Simulation summary

| compound | space group | system | functional | remark | result |
|---|---|---|---|---|---|
| Al(CH$_{3}$)$_{2}$ + CHF$_{3}$ abstraction channel of the gas-phase AlH(CH$_{3}$)$_{2}$ + CF$_{3}$ reaction | - | - | ωB97X-D3(BJ) | - | reaction entropy at 298 K and 1 bar -11.1 J/(mol K); zero-point contribution to the reaction enthalpy 15.6 kJ/mol |
| thermal ALD of NiSi on Ni/Si-terminated NiSi(010) (axes b < a < c) from NiCp2, then Si2H6 | - | doses: 10 Pa for 2 s then 100 Pa for 10 s, with 5 s purges | a mean-field microkinetic model on optB88-vdW//rev-vdW-DF2 (worse than guessing on published processes) | this model missed its lab check; growth from the precursor alone may be false; the model has no sink for the precursor's carbon, so any that stays limits growth; self-limited growth, off the film's composition, with solid SiC favoured; not yet steady | net Ni growth per cycle (200 °C) 0.36 atoms/nm²; net Si growth per cycle (200 °C) 0.73 atoms/nm² |
| gallium zinc oxide (amorphous, 1 Ga per 5 Zn) | - | O atom (bonded to 1 Ga and 3 Zn; 3.26 Å from the defect) at interstitial H (charge -1; as H on metal; nearest metals Zn at 1.6 Å, Ga at 2.6 Å, Zn at 2.7 Å, Zn at 3.0 Å and Ga at 3.0 Å) | DFT (r2SCAN) | such values missed their lab check; a learned potential made the glass; usually not the lowest form at this charge; includes a lasting rearrangement of the glass | quadrupole coupling C_Q of ¹⁷O 2.69 MHz; field-gradient asymmetry η 0.65 |
| rutile TiO2 | P42/mnm | F on O's site next to a vacancy of O, charge +3, atom: O with 3 Ti at 1.76 to 2.03 Å, 2.8 Å from the defect | DFT (r2SCAN) | - | Bader charge of O (ground state) -1.10 e; change in the Bader charge of O (from the perfect crystal) 0.07 e |
| wet-etch step in which aqueous F⁻ breaks the Sn-O bond of the SnO$_{2}$ cluster model Sn(OH)$_{3}$-OSn(OH)$_{3}$ | - | 3 further explicit waters, etchant at 1 mol/L, a path on which the metal first binds the new group | ωB97M-V/C-PCM//B3LYP-D4 | this method missed its lab check; the metal has fewer neighbors than in many solids, so may react far more easily than its film; the metal may hold too few waters; ωB97M-V's barriers on metals are below measured ones; forms with a further bridge, which can be much lower, were left out | Gibbs energy barrier at 25 °C (largest rise from the reactants or any minimum reached first) 47.4 kJ/mol; log10 of the Eyring rate per bond in s⁻¹ (25 °C, 1 mol/L of etchant) 4.5 |
| N vacancy near the interface of Si$_{3}$N$_{4}$ on the polar faces of GaN | - | 6.0 Å into the GaN from interface 2, the N face, (000-1), of GaN against Si3N4, at a site bonded to 4 Ga | hybrid DFT (HSE06) | one site in one model; this method missed its lab check | vertical level above valence band of GaN (charge 0 to -1) 3.78 eV; relaxation energy after the vertical transition (charge 0 to -1) 0.74 eV; vertical level above valence band of GaN (charge -1 to 0) 2.28 eV; relaxation energy after the vertical transition (charge -1 to 0) 0.76 eV; mass-weighted displacement ΔQ between the charge states (0/-1) 3.0 amu^½ Å |
| gaseous RhCp(C2H4) | - | name: (cyclopentadienyl)(ethylene)rhodium | binary-encounter-Bethe (BEB) theory on G0W0 levels//ωB97X-D3(BJ) | not checked against measurements | peak total electron-impact ionization cross section 26.1 Å²; electron energy at the peak of the ionization cross section 70 eV |
| a-InGaZnO (In:Ga:Zn = 3:1:1) | - | In atom (bonded to 6 O; 3.59 Å from the defect) at an O vacancy with one H 2.9 Å away (charge -1; as H on metal; the missing O was bonded to 2 In, 1 Ga and 1 Zn; the metals nearest to the vacant site are In at 1.4 Å, Ga at 1.7 Å, In at 2.5 Å, Zn at 2.5 Å and In at 3.6 Å) | DFT (r2SCAN) | not checked against measurements; a learned potential made the glass; metals trap two of the electrons, and in HSE06 such forms are almost never as stable as charge +1; without the cell's charged background, about 0.2 eV higher per unit of positive charge; with the core hole its sign may differ | initial-state In 1s binding-energy shift (relative to its element's mean in the defect-free film) -0.04 eV; initial-state In 1s binding-energy shift (relative to the same atom without the defect) -0.11 eV |
| bare β-Si3N4(0001) | - | Si atom (in F3Si; bonded to 3 F, and to N of the surface) of reacted SiF4 (split into F3Si (on N and Si) and F (on Si)), coverage 0.67 per nm² | PBEsol ΔSCF on r²SCAN+rVV10 geometries | not checked against measurements; the surface is metastable, as it has a lower form; other products may be lower | core-level Si 2p3/2 binding-energy shift (relative to Si bonded to 4 F in gaseous SiF4) -1.51 eV |
| wet-etch step in which H$_{3}$PO$_{4}$ in water breaks the Ge-O bond of the GeO$_{2}$ cluster model Ge(OH)$_{3}$-OGe(OH)$_{3}$ | - | 1 further explicit water, etchant at 1 mol/L, associative path | r²SCAN-D4/SMD//B3LYP-D4 | this method missed its lab check; in ωB97M-V/SMD it lies below a neighboring minimum, so is no barrier from that side | Gibbs energy of the second transition state relative to the separated reactants (H transfer, 25 °C) -0.4 kJ/mol; Gibbs energy of the fourth transition state relative to the separated reactants (Ge-O breaks, 25 °C) 17.2 kJ/mol |
| Si–Si cleavage step in silicon wet etching by aqueous OH⁻ with N(CH$_{3}$)$_{4}$⁺ (cluster model SiH(OH)$_{2}$-SiH$_{3}$) | - | 3 further explicit waters, etchant at 1 mol/L, its parts already together, associative path | r²SCAN-D4/SMD//B3LYP-D4 | this method missed its lab check; no saddle was found, so a constrained structure stands in for it | Gibbs energy of the first transition state relative to the separated reactants (Si-O forms, 25 °C) 20.8 kJ/mol |
| α-cristobalite SiO2(101) with 4.9 Si-CH3 per nm² | - | etch step (*O)3Si(CH3) + HF(g) + HF(g) → (*O)2SiF(CH3) + *OH + HF(g) (HF breaking the Si-O back bond, with a second HF as the proton's relay), 1.63 nm² cell | r²SCAN+rVV10 | this method missed its lab check on barriers; a higher saddle may lie on the way; the saddle covers only a later part of the step | activation barrier (from the adsorbed state) 1.32 eV; transition-state energy (relative to the separated reactants) 0.35 eV |
| 4H-CSi | - | beryllium-magnesium pair (Be$_\text{Si}$–Mg$_\text{Si}$), 4H polytype, charge -2, on the Si site with 4 C at 1.88 to 1.89 Å | DFT (r2SCAN) | the ground state's spin is unsure | Bader charge of Si (mean over 3 atoms 3.4 Å from the defect's centre) 2.73 e; Bader charge of C (one atom 3.4 Å from the defect's centre) -2.71 e; Bader charge of Si (mean over 2 atoms 4.0 Å from the defect's centre) 2.74 e |
| amorphous Ga-Zn oxide (Ga:Zn = 1:2) | - | Zn atom (bonded to 5 O; to 4 O without the defect; 3.22 Å from the defect) at an O vacancy (charge 0; the missing O was bonded to 2 Ga and 1 Zn; nearest metals Zn at 1.5 Å, Ga at 1.9 Å, Ga at 2.4 Å, Ga at 2.9 Å and Zn at 3.2 Å) | DFT (r2SCAN) | not checked against measurements; a learned potential made the glass; includes a lasting rearrangement of the glass; with the core hole its sign may differ | initial-state Zn 1s binding-energy shift (relative to its element's mean in the defect-free film) -0.20 eV; initial-state Zn 1s binding-energy shift (relative to the same atom without the defect) -0.15 eV |
| orthorhombic Hf$_{0.5}$Zr$_{0.5}$O$_{2}$(100) film on an amorphous SiO$_{2}$ substrate | - | O atom (bonded to 1 Si at 1.65 Å, 1 Zr at 2.07 Å and 1 Hf at 2.47 Å; 3.6 Å from the defect's centre; at the interface) at an O vacancy with added 2 H (charge +2; 0.7 Å into the amorphous SiO2 from the interface) in a stack | hybrid DFT (HSE06) | one small model of the interface; the alloy is an ordered stand-in; includes a wider rearrangement of the stack | intrinsic-atomic-orbital (IAO) charge of O (ground state) -0.87 e |
| Mo interstitial in a-Na$_{2}$Si$_{2}$O$_{5}$ | - | mean over cells' lowest sites | PBEsol on r²SCAN geometries | not checked against measurements; a learned potential made the glass; this method may prefer other sites | transition level above valence band (+1/0) 2.48 eV |
| indium gallium oxide (amorphous, 1 In per 5 Ga) | - | O atom (bonded to 3 Ga; 3.32 Å from the defect) at an O vacancy (charge 0; the missing O was bonded to 4 Ga; nearest metals Ga at 1.5 Å, Ga at 2.0 Å, Ga at 2.3 Å, Ga at 2.4 Å and Ga at 3.3 Å) | DFT (r2SCAN) | such values missed their lab check; a learned potential made the glass; the sign means little, as η is near 1 | quadrupole coupling C_Q of ¹⁷O 5.19 MHz; field-gradient asymmetry η 0.97 |
| cubic ordered Ga$_{0.75}$Al$_{0.25}$P | P-43m | niobium replacing gallium, an ordered alloy | DD-RSH-CAM | - | zero phonon line (electron capture at charge +1) 1.64 eV; relaxation energy (electron capture at charge +1) 0.14 eV; mean phonon energy (electron capture at charge +1) 41 meV; lower bound on the Huang Rhys factor (electron capture at charge +1) 3.3; classical barrier to nonradiative capture (electron capture at charge +1) 4.18 eV; emission peak if radiative (electron capture at charge +1) 1.50 eV |
| indium gallium oxide (amorphous, 1 In per 2 Ga) | - | O atom (bonded to 1 In and 2 Ga at 1.88 to 2.18 Å), defect-free, quenched sample 4 | HSE06 on r²SCAN geometries | such values missed their lab check; a learned potential made the glass | quadrupole coupling C_Q of ¹⁷O 6.00 MHz |
| GaN(10-10), with one F on each top Ga and one H on each top N, after adsorbing 8.1 HF per nm² | - | 0.99 nm² cell | HSE06//r²SCAN+rVV10 | a rebuilt layer, which a real surface needn't reach | shift of the vacuum level from the unmodified surface (against the potential deep in the slab) 0.51 eV |
| a-InGaZnO (In:Ga:Zn = 2:3:1) | - | Zn atom (bonded to 4 O; to 5 O without the defect; 2.21 Å from the defect) at an O vacancy (charge 0; the missing O was bonded to 2 Ga and 1 Zn; nearest metals Ga at 0.9 Å, Ga at 2.0 Å, Zn at 2.2 Å, Zn at 2.9 Å and Ga at 3.2 Å) | DFT (r2SCAN) | such values missed their lab check; a learned potential made the glass; includes a lasting rearrangement of the glass | quadrupole coupling C_Q of ⁶⁷Zn 11.2 MHz; field-gradient asymmetry η 0.27 |
| hexagonal Al$_{3}$Ir | P6$_{3}$/mmc | unsupported nanowire of diameter 0.98 nm with its axis along [0001], made, 38 atoms per repeat, as Al28Ir10, 300 K, current along the wire | PBEsol on rescaled r²SCAN geometries | not checked against measurements; partly reconstructed from the ideal cut; run without spin, though it may be magnetic | ballistic conductance (Fermi level shifted by -0.2 eV) 4.23 G₀; ballistic conductance (Fermi level shifted by -0.1 eV) 4.50 G₀; ballistic conductance (Fermi level shifted by +0.1 eV) 4.56 G₀; ballistic conductance (Fermi level shifted by +0.2 eV) 4.86 G₀ |
| amorphous HfO2 on amorphous SiO2 | - | interstitial O (charge -2; 1.1 Å into the amorphous HfO2 from the interface; nearest its centre are O at 0.0 Å, Si at 1.6 Å and Hf at 2.0 Å) in a stack | PBEsol on HSE06 geometries | atoms' shifts narrowly missed their lab check; one small model of the interface | initial-state O 1s binding-energy shift caused by the defect (one atom 2.6 Å from the defect's centre) -0.95 eV; initial-state O 1s binding-energy shift caused by the defect (one atom 2.7 Å from the defect's centre, the lower in value of 2 sorts there) -1.00 eV; initial-state O 1s binding-energy shift caused by the defect (one atom 2.7 Å from the defect's centre, the higher in value of 2 sorts there) -0.89 eV; initial-state O 1s binding-energy shift caused by the defect (one atom 2.8 Å from the defect's centre) -0.61 eV; initial-state O 1s binding-energy shift caused by the defect (one atom 2.9 Å from the defect's centre) -0.49 eV; initial-state O 1s binding-energy shift caused by the defect (one atom 3.7 Å from the defect's centre) -0.65 eV |
| H-covered Si(111) (one H on each first-layer Si) after incorporating 1.7 HF units per nm² of surface | - | recoil ejection of Si(SiH)F2 from the surface, kick along the outward normal to the group Si(SiH)F2 as a whole, which has 3 Si-Si bonds to the surface and whose Si lies 2.98 Å below the highest atom, 1.15 nm² cell at 0 K | r²SCAN molecular dynamics | not checked against measurements; it's so stretched that it may come apart | outward kinetic energy left to the SiF2(SiH) once it has escaped (estimated after a recoil of 24.88 eV) 13.45 eV |